Calculations on Pt₅GaAs (platinum gallium arsenide) (P4/mmm, no. 123) with TPSS yield a mean density of states in a window of roughly ±0.2 eV centred on EF of 0.166 states/eV per atom.
With DFT (PBEsol), we obtain for intermetallic RuNiCu₅Al (Pmm2, no. 25) (under 4 GPa) a mean density of states in a window of roughly ±0.2 eV centred on EF of 0.743 states/eV per atom.
Calculations on MgSc2Ru (P4/mmm) with DFT (r2SCAN) yield a mean density of states in a window of roughly ±0.2 eV centred on EF of 0.455 states/eV per atom, an average Fermi velocity of 3.811 10⁵ m/s, a GH of 40.10 GPa, a polycrystalline Young's modulus (Hill) of 101.4 GPa, an elastic modulus C11 of 185.4 GPa and an elastic modulus C12 of 31.96 GPa.
Calculations on intermetallic TaTiCu (P4/nmm, no. 129) (with the lattice vectors of HfTiCu) with MGGAC yield a mean density of states in a window of roughly ±0.2 eV centred on EF of 1.140 states/eV per atom.